Crystal  Space group  Theory  Remark  Mixing enthalpy with respect to P63mc MgTe and P63mc MgSe [meV/atom]
Mg₂TeSe  Pmc2₁, orthorhombic  PBE0  doubtful: it includes the strain energy of another functional's geometry  13.12